crystal	space group	method	result	lab value
Nb3GaC	Cmcm	the RPA on formation and cohesion (on r2SCAN's orbitals)	cohesive energy in the random-phase approximation 6.73 eV/atom; RPA formation energy -0.59 eV/atom	-
A15 Mo3Sn	Pm-3n	the RPA on formation and cohesion (on r2SCAN's orbitals)	cohesive energy in the random-phase approximation 5.60 eV/atom	-
HfOS	P2_13	the RPA on formation and cohesion (on r2SCAN's orbitals)	cohesive energy in the random-phase approximation 6.62 eV/atom; RPA formation energy -2.77 eV/atom	-
HfTi3N	Pm-3m	the RPA on formation and cohesion (on r2SCAN's orbitals)	cohesive energy in the random-phase approximation 5.66 eV/atom	-
epsilon-FeSi	P2_13	the RPA on formation and cohesion (on r2SCAN's orbitals)	cohesive energy in the random-phase approximation 4.63 eV/atom; RPA formation energy -0.293 eV/atom	formation enthalpy -78.659 kJ/mol (298 K)
Tc2FeGa3	P4/mmm	the RPA on formation and cohesion (on r2SCAN's orbitals)	cohesive energy in the random-phase approximation 4.46 eV/atom; RPA formation energy -0.088 eV/atom	-
TiTaC2	P4/mmm	the RPA on formation and cohesion (on r2SCAN's orbitals)	cohesive energy in the random-phase approximation 7.61 eV/atom	-
Y2Rh2Au	Cmmm	the RPA on formation and cohesion (on r2SCAN's orbitals)	cohesive energy in the random-phase approximation 5.35 eV/atom; RPA formation energy -0.727 eV/atom	-
Ir4Si5	P21/m	the RPA on formation and cohesion (on r2SCAN's orbitals)	cohesive energy in the random-phase approximation 6.33 eV/atom; RPA formation energy -0.628 eV/atom	-
Ir3Si	I4/mcm	the RPA on formation and cohesion (on r2SCAN's orbitals)	cohesive energy in the random-phase approximation 6.90 eV/atom; RPA formation energy -0.353 eV/atom	formation enthalpy -36.7 kcal/mol (298 K)
Fe12As5	R32	the RPA on formation and cohesion (on r2SCAN's orbitals)	cohesive energy in the random-phase approximation 3.90 eV/atom	-
SbAsTe3	C2/m	the RPA on formation and cohesion (on r2SCAN's orbitals)	cohesive energy in the random-phase approximation 2.48 eV/atom; RPA formation energy -0.04 eV/atom	-